r2SCAN meta-GGA predicts that Pt diffusing by the vacancy mechanism in IrSi (Pnma) (substitutional on the Ir site, paired with an Ir vacancy, b < a < c setting) (remark: this method missed its lab check; an upper bound) has an activation energy of diffusion at a fixed vacancy concentration of 3.05 eV.
PBEsol on r2SCAN geometries gives In migration by the vacancy mechanism in Mo3Al (Pm-3n) (on Mo's site, paired with a vacancy of Mo) (remark: the same calculation in r2SCAN missed its lab check; an upper bound) an activation energy of diffusion at a fixed vacancy concentration of 2.46 eV.
RPBE on r2SCAN geometries predicts that Na diffusing by the vacancy mechanism in Ru2Al3 (I4/mmm) (replacing aluminum, with an aluminum-site vacancy as its partner) (remark: the same calculation in r2SCAN missed its lab check; an upper bound) has an activation energy of diffusion at a fixed vacancy concentration of 0.91 eV.
optB86b-vdW on r2SCAN geometries predicts that Ru diffusing by the vacancy mechanism in Pd2Si (P-62m) (replacing palladium, with a palladium-site vacancy as its partner) (remark: the same calculation in r2SCAN missed its lab check) has an activation energy of diffusion at a fixed vacancy concentration of 1.29 eV.
PBEsol on r2SCAN geometries gives Zn migration by the vacancy mechanism in TiB2 (P6/mmm) (on Ti's site, paired with a vacancy of Ti) (remark: the same calculation in r2SCAN missed its lab check; may not be converged with the cell's size; an upper bound) an activation energy of diffusion at a fixed vacancy concentration of 5.28 eV.
r2SCAN meta-GGA predicts that Hf migration by the vacancy mechanism in Ni2Al3 (P-3m1) (starting from Hf on Ni's site and a vacancy of Ni, whose lowest pair has Hf moved to Al's site) (remark: this method missed its lab check; may not be converged with the cell's size; an upper bound) has an activation energy of diffusion at a fixed vacancy concentration of 0.71 eV.
RPBE on r2SCAN geometries gives V migration by the vacancy mechanism in IrAl (Pm-3m) (on Al's site, paired with a vacancy of Al) (remark: the same calculation in r2SCAN missed its lab check) an activation energy of diffusion at a fixed vacancy concentration of 3.06 eV.
optB86b-vdW on r2SCAN geometries predicts that vanadium diffusing by the vacancy mechanism in WC (P-6m2) (replacing tungsten, with a tungsten-site vacancy as its partner) (remark: the same calculation in r2SCAN missed its lab check) has an activation energy of diffusion at a fixed vacancy concentration of 3.57 eV.